We ran r²SCAN on the zirconium molybdenum germanide ZrMoGe (space group I4/mmm) and found that its energy release (−ΔE) on reactive uptake of F2 is 9.29 eV per molecule and its F2 mass uptake (step 1) is 29.3 %. When the potassium lithium arsenide KLi2As (space group R-3m) is calculated with r2SCAN+rVV10, the total magnetic moment per atom is 0.00 μB/atom. We ran r²SCAN on Ba2LuOsO6 (space group Fm-3m) and found that its O2 release energy is 5.62 eV per molecule and its first-step weight loss due to O2 release is 5.4 %. When the gallium hafnium selenide Ga2HfSe4 (space group P-3m1) is calculated with r²SCAN, the mass density is 5.77 g/cm3, the energy above the lowest-energy combination of other phases is 0 meV per atom and the cohesive energy per atom is 4.23 eV atom⁻¹. When Br4 Cl2 O1 Tc2 (space group C2/m) is calculated with r2SCAN+rVV10, the computed min. direct gap is 0.62 eV. When ordered Hg2Br0.5Cl0.5 (space group R3m) is calculated with r2SCAN+D3, the total magnetic moment per atom is 0.00 μB/atom. When WNi2Zn intermetallic (space group Fm-3m) is calculated with r²SCAN, the mass density is 12.30 g/cm3, the energy above the lowest-energy combination of other phases is 200 meV per atom, the cohesive energy per atom is 4.64 eV atom⁻¹ and the total density of states (TDOS) at EF is 0.51 per eV per atom. When the sodium lithium thorium nitride NaLiThN2 (space group P3m1) is calculated with r²SCAN, the heat of formation is -1.00 eV atom⁻¹. We ran r2SCAN+rVV10 on CsAu3Tl2P2 (space group R-3m) and found that its mass density is 9.43 g/cm3 and its cohesive energy per atom is 3.23 eV atom⁻¹. When the lithium copper oxide LiCu3O4 (space group P-1) is calculated with r²SCAN, the heat of formation is -0.99 eV atom⁻¹. We ran r²SCAN on the cesium telluride Cs2Te3 (space group Cmc2_1) and found that its total magnetic moment per atom is 0.00 μB/atom. When Au1 Cl1 F1 (space group P-1) is calculated with r2SCAN+rVV10, the average volume per atom is 19.5 A^3/atom. When Ba2 Cl3 Se1 (space group I4/mmm) is calculated with HSE, the computed electronic band gap is 2.80 eV. We ran GGA-PBE on Mn2NiPt (space group I4/mmm) and found that its maximum local magnetic moment is 3.42 Bohr magnetons, its μ_0M_s is 0.00 T, its magnitude of the spin polarisation of the Fermi-level density of states is 0.0 % and its E(lowest non-FM order) − E(FM) is -344 meV per magnetic atom. We ran r2SCAN+U on As1 Cr1 O4 (space group Cm) and found that its average volume per atom is 9.6 A^3/atom. We ran HSE on half-Heusler LaPtBi and found that its computed electronic band gap is 0.00 eV.